Calculated properties

Sb$_{6}$STe$_{8}$, sheet
functional: DFT (PBE)
CBM depth below vacuum: 4.29 eV